Simulation summary

crystal & space group & system & theory & remark & formation energy [eV] \\
\hline
VCo2Pt & P4/mmm & neutral cobalt monovacancy (v_Co), supercell size: 32 atoms, reference: pure elements & r2SCAN+rVV10 & doubtful & 1.88 \\